Calculated properties

Formula & Space group & System & Method & Result \\
\hline
MnCrIr6Si8 & R3 & - & DFT-PBEsol & electronic DOS in a window of about ±0.4 eV centered on the Fermi energy 0.515 states/eV per atom; spin polarization around the Fermi energy -6.97 %; maximum atom-resolved spin moment 1.567 Bohr magnetons; mixing enthalpy with respect to R3 CrIr₃Si₄ and R3 MnIr₃Si₄ 2.006 meV/atom \\
WVN₂ & Pmm2 & Ti_{V}, 1 in every 8 substituted & revPBE & electronic DOS in a window of about ±0.4 eV centered on the Fermi energy 0.412 states/eV per atom \\
Co₃ZrB₂ & P6/mmm & - & LAK & electronic DOS in a window of about ±0.4 eV centered on the Fermi energy 0.469 states/eV per atom \\
AlGaNAs & R3m & Vac_{N}⁰, cell size N_atoms = 28 & r2SCAN+rVV10 & electronic DOS in a window of about ±0.4 eV centered on the Fermi energy 0.131 states/eV per atom \\
AlCd₂Pd & Pm & - & DFT (r2SCAN) & electronic DOS in a window of about ±0.4 eV centered on the Fermi energy 0.311 states/eV per atom \\
MoNbTe₄ & P6̄m2 & Hᵢ⁰, cell size N_atoms = 24 & rev-vdW-DF2 & electronic DOS in a window of about ±0.4 eV centered on the Fermi energy 0.328 states/eV per atom \\
FeCSe₃ & R3̄c & B_{C}, 1 in every 6 substituted & DFT-PBEsol & electronic DOS in a window of about ±0.4 eV centered on the Fermi energy 0.553 states/eV per atom; spin polarization around the Fermi energy 12.11 %; total spin moment per cell 8.341 Bohr magnetons; maximum atom-resolved spin moment 1.382 Bohr magnetons \\
Ti₄ZrN₅ & R3̄m & Vac_{N}⁰ (site 2 of 3), cell size N_atoms = 40 & DFT (r2SCAN) & electronic DOS in a window of about ±0.4 eV centered on the Fermi energy 0.404 states/eV per atom \\